First-principles data

## HfZrC2 in I41/amd
DFT-PBEsol results
density of states within about 0.2 eV of the Fermi energy: 0.143 states/eV per atom